r2SCAN meta-GGA predicts that Mg3Ir4Al (No. 123) has a reflectance (λ = 450 nm) of 49 %, a reflectance (λ = 550 nm) of 49 %, a reflectance (λ = 633 nm) of 55 % and a reflectance (λ = 650 nm) of 56 %.